{"compound": "PdCd3", "space_group": "Pm-3m", "system": "-1.5% uniaxial strain along [001]", "method": "PET-OMAD-S (machine-learned potential)", "energy relative to the unstrained cell [meV/atom]": 0.328, "uniaxial stress, positive in tension [GPa]": -0.306}
{"compound": "Al4As3Sb", "space_group": "Cm, no. 8", "method": "LDA", "remark": "without LO-TO splitting", "top optical phonon [cm-1]": 368}
{"compound": "CdHfAs2O8", "space_group": "I-4m2", "method": "HSE06@PBE", "calculated band gap [eV]": 4.70}
{"compound": "GaInSe3", "space_group": "P63/mmc, no. 194", "system": "constrained to the InGaS3 lattice", "method": "PBE", "mean distance to the nearest neighbour [Å]": 2.475, "mean distance from the Se site to its first shell of neighbours [Å]": 2.565}